## RuYB in P-62m, No. 189
PBE results
remark: doubtful
density of states within about 0.2 eV of the Fermi level: 0.734 states/eV per atom

## Al2CuNi in P2/m, No. 10, +1% (001) biaxial strain
PBE results
density of states within about 0.2 eV of the Fermi level: 0.368 states/eV per atom
mean Fermi velocity: 6.614 10⁵ m/s

## NbFeSe4 in P2/m, No. 10, pressure: 1 GPa
rev-vdW-DF2 results
density of states within about 0.2 eV of the Fermi level: 0.555 states/eV per atom
spin polarisation near the Fermi level: -42.12 %
largest spin moment on one atom: 0.795 μB

## L12 PtPd3
r2SCAN results
density of states within about 0.2 eV of the Fermi level: 1.842 states/eV per atom
mean Fermi velocity: 2.757 10⁵ m/s

## Nb in Im-3m, No. 229
LDA results
density of states within about 0.2 eV of the Fermi level: 1.455 states/eV per atom
mean Fermi velocity: 5.819 10⁵ m/s

## Bi4Mn2CaBa in P4mm, No. 99, +2% (100) biaxial strain, out-of-plane dimension fixed
PBE results
remark: not the ground state; doubtful
density of states within about 0.2 eV of the Fermi level: 0.626 states/eV per atom

## CuZrSi2 in P4/nmm, No. 129, -1% (001) biaxial strain
revPBE results
density of states within about 0.2 eV of the Fermi level: 0.400 states/eV per atom

## NbZrCN in R3m, No. 160
PBE results
density of states within about 0.2 eV of the Fermi level: 0.342 states/eV per atom
mean Fermi velocity: 6.541 10⁵ m/s